First-principles data

Compound & Case & Theory & Remark & Trap energy E$_T$ − E$_V$ for the +1/-1 transition, with respect to the Al$_{0.25}$Ga$_{0.75}$N valence band [eV] \\
\hline
•N≡Si2Ga dangling bond with an added F, near the interface of Si$_3$N$_4$ on polar-face Al$_{0.25}$Ga$_{0.75}$N & 1.1 Å into amorphous Si$_3$N$_4$ from interface 1 (metal-polar Al$_{0.25}$Ga$_{0.75}$N(0001)/Si$_3$N$_4$) & HISS & one site in one model; a metastable level in HSE06; a lower structure may be missing; the passivant doesn't stay bonded at the defect; the defect moves or rebonds away from this site; the carrier is trapped on other atoms nearby; the same calculation in HSE06 missed its lab check & 1.42 \\